First-principles data

CoPt2 (space group P-3m1) was studied in DFT-r2SCAN, where its shear modulus equals 93 GPa and its Young's modulus equals 248 GPa. Within r2SCAN+rVV10, NiTe3 (space group P-3m1) is found to have a shear modulus of 23 GPa and a Young's modulus of 58 GPa. Within DFT-r2SCAN, Ba3Ge2Sr (space group P21/m) is found to have a shear modulus of 14 GPa and a Young's modulus of 36 GPa. Within DFT-r2SCAN, BaCuLaS3 (space group Pnma) is found to have a shear modulus of 35 GPa and a Young's modulus of 89 GPa. MgMn2O3 (space group P-3m1) was studied in r2SCAN+U, where its shear modulus equals 84 GPa and its Young's modulus equals 215 GPa. Within r2SCAN+U, HfK3Mn2O6 (space group C2) is found to have a shear modulus of 54 GPa and a Young's modulus of 137 GPa. Within DFT-r2SCAN, C26Sc6Ti20W (space group Fm-3m) is found to have a shear modulus of 168 GPa and a Young's modulus of 406 GPa. Y6ZrN6F2 (space group R-3m) was studied in r2SCAN+rVV10, where its shear modulus equals 102 GPa and its Young's modulus equals 248 GPa. Within DFT-r2SCAN, BaHgO2 (space group R-3m) is found to have a shear modulus of 11 GPa and a Young's modulus of 30 GPa. Within DFT-r2SCAN, neodymium monosilicate (Nd2SiO5) (space group C2/c) is found to have a shear modulus of 55 GPa and a Young's modulus of 135 GPa. Within DFT-r2SCAN, GaS (space group C2/m) is found to have a shear modulus of 14 GPa and a Young's modulus of 34 GPa. Within DFT-r2SCAN, In31NO31Tc (space group Cm) is found to have a shear modulus of 28 GPa and a Young's modulus of 76 GPa.